First-principles data

We ran PBEsol on the (11-20) surface plane of PbHfO<sub>3</sub> (lead hafnate) (R-3) (5.6 Å film) and found that its valence band maximum below the vacuum level is 5.53 eV.